Li3Nb3Fe2OsSn3 in Imm2 by N12-SX (remark: doubtful: it includes the strain energy of another functional's geometry) => energy relative to the composition-weighted average of LiNbFeSn and LiNbOsSn in their F-43m forms 8.118 meV atom⁻¹